{"compound": "W replacing Ni at the Σ5 (210) symmetric tilt boundary about [001] in fluorite-structured NiSi2", "system": "substituting for Ni 1.6 Å from the boundary plane, one solute atom per 1.30 nm²", "method": "r2SCAN meta-GGA", "remark": "not checked against measurements", "segregation energy relative to a substitutional site in bulk NiSi2 (negative = favorable segregation) [eV]": 0.12}